According to DFT-r2SCAN, rhombohedral NiB$_2$SiO$_6$ (R$\bar{3}$, No. 148) (remark: doubtful) has an electron effective mass m* of 3.68 m_e.
According to DFT-PBEsol, V3MoC4 (P4/mmm) has a heat of formation of -0.38 eV atom⁻¹.